According to DFT (PBEsol), a neutral Al vacancy (site 2 of 2) in orthorhombic aluminum trifluoride in Cmcm, no. 63 (24-atom simulation cell, F-rich chemical potentials) (remark: doubtful: it includes the strain energy of another functional's geometry) has a defect formation energy of 3.65 eV.
According to DFT (PBEsol), the (001) face of orthorhombic WGeSi in Cmcm, no. 63 (film 11.5 angstroms in thickness) has a workfunction of 4.43 eV.
At the DFT (PBE) level, cubic Sn3PbF8 in Pm-3m, no. 221 (remark: doubtful: it includes the strain energy of another functional's geometry) shows a formation energy per atom of -2.21 eV atom⁻¹.
According to vdW-DF, a Hg atom occupying a Ga lattice site in rhombohedral copper gallium disulfide in R-3m, no. 166 (sublattice concentration 1/7) (remark: doubtful: it includes the strain energy of another functional's geometry) has a substitutional energy of 1.16 eV.
At the DFT (PBE) level, the (001) face of table salt (film 11.2 angstroms in thickness) shows a CBM depth below vacuum of 1.62 eV. Experiment gives NaCl (rock salt, Fm-3m) an electron affinity of 0.5 eV (single crystal, from lowering of Na work function at Na colloids in NaCl, photoconductivity versus photoemission threshold).
According to DFT (PBE), tetragonal Nb4FeSi in P4/mcc, no. 124 has a formation energy per atom of -0.31 eV atom⁻¹.
According to DFT (r2SCAN), zircon-type yttrium vanadate has a calculated band-gap energy of 3.31 eV. Measurements on it find a band gap of 3.5 eV (host of activated phosphor).
At the PET-OMat-S+D3(BJ) (machine-learned potential) level, a sheet of HfZr2Se6 in C2/m (2 layers) shows a cleavage energy Ecl of 0.46 J m-2.